First-principles data

orthorhombic Cu$_3$NiLa$_2$ (Pmm2) | DFT-LDA | ΔE$_f$ -0.19 eV atom⁻¹
tetragonal KCs$_2$OI (P4/mmm) | MACE-MPA-0 (machine-learned potential) (remark: doubtful: the cell and its end members may not have kept one structure) | energy relative to the composition-weighted average of K$_3$OI and Cs$_3$OI in their Pm$\bar{3}$m forms 13.30 meV per atom
monoclinic ZnPb$_2$O$_2$Br$_2$ (C2/m) | LDA+U | direction-averaged hole mass m$_h$ (harmonic mean) 0.896 m0
In3GaP3Sb (Pm) | PET-MAD-S 1.6 (machine-learned potential) | ΔE$_f$ -0.29 eV atom⁻¹
tetragonal Ba$_4$PTe$_2$I (I4/mmm) | DFT-LDA | direction-averaged hole mass m$_h$ (harmonic mean) 0.499 m0
rhombohedral Ga$_4$HgAs$_4$Te (R3m) | PET-OMat-S (machine-learned potential) | lowest Γ-point phonon frequency excluding acoustic modes (imaginary reported as negative) 18.52 1/cm
rhombohedral TaLaMg$_2$Se$_6$ (R$\bar{3}$) | GAM | θ$_D$ from elastic constants 237.3 K
cubic PbRhTiLi (F$\bar{4}$3m), external pressure of 2.5 GPa | r2SCAN meta-GGA | calculated band gap 1.19 eV
monoclinic In$_4$GaAs$_5$ (Cm) | PET-MAD-S 1.6 (machine-learned potential) | V/N 27.2 Å³/atom
tetragonal BiZnTi (I4/mmm) | PET-OMat-S (machine-learned potential) | lowest Γ-point phonon frequency excluding acoustic modes (imaginary reported as negative) 54.21 1/cm
trigonal Zr$_2$S$_2$SeTe (P3m1) | DFT (PBEsol) (remark: doubtful: it includes the strain energy of another functional's geometry) | ΔE$_f$ -1.34 eV atom⁻¹
GeClI (Pnma), on the lattice of SnClI | GLLB-SC | calculated band gap 3.61 eV
trigonal Ga$_8$TeSe$_7$ (P3m1) | rVV10 (remark: without LO-TO splitting) | ω$_{max}$(Γ) 284 1/cm
hexagonal ZrHfSi (P6$_3$/mmc) | BEEF-vdW | lowest Γ-point phonon frequency excluding acoustic modes (imaginary reported as negative) 84.95 1/cm
tetragonal ZnAgLiGeTe$_4$ (I$\bar{4}$) | MACE-MPA-0 (machine-learned potential) | polycrystalline shear modulus in the Voigt-Reuss-Hill approximation 10.91 GPa | Young's modulus E in the Hill approximation 29.25 GPa | Γ-point frequency of the computational cell's topmost phonon branch 330.1 1/cm | energy relative to the composition-weighted average of Li$_2$ZnGeTe$_4$ and Ag$_2$ZnGeTe$_4$ in their I$\bar{4}$2m forms -1.975 meV per atom | ν$_H$ 0.341 | longitudinal sound speed in the polycrystalline material 2.972 km/s
tetragonal InZnSr$_4$ (P4/mmm) | MACE-MPA-0 (machine-learned potential) | ΔE$_f$ -0.22 eV atom⁻¹